## ordered Cd₀.₅Zn₀.₅Se (P3̄m1)
rev-vdW-DF2 results
direction-averaged hole mass mh (harmonic mean): 0.800 mₑ

## SnSi3 (P-4m2)
PET-OMat-S (machine-learned potential) results
GH: 42.34 GPa
Young's modulus (Voigt–Reuss–Hill average): 105.5 GPa
C11: 132.2 GPa
C12: 28.27 GPa
C13: 48.72 GPa
C33: 108.4 GPa

## ordered Zr₀.₅Ti₀.₅N (P4/mmm)
PBEsol results
electronic density of states near the Fermi level (within about 0.2 eV): 0.419 states/eV per atom
mean magnitude of the group velocity on the Fermi surface: 7.299 10⁵ m/s

## ordered Hf₀.₅Zr₀.₅N (C2/m), +3% uniaxial strain parallel to [100]
PET-OMAD-S (machine-learned potential) results
average volume per atom: 11.7 Å3/atom